DFT results

Compound, Symmetry, System, Theory, Remark, "Equilibrium log₁₀[c_pair/(c_1 c_2)] in dilute solution at 100 °C (c_1 and c_2 for unpaired atoms, all concentrations per host atom)", "Equilibrium log₁₀[c_pair/(c_1 c_2)] in dilute solution at 400 °C (c_1 and c_2 for unpaired atoms, all concentrations per host atom)"
Ru, P63/mmc, "Ti-Cl pair (Ti on Ru's site and Cl off-centre on a vacant Ru site), 96-site supercell", PBEsol on rescaled r²SCAN geometries, "not checked against measurements; may include binding to the vacancy beside Cl; only an order of magnitude, with no vibrational entropy", 5.3, 3.2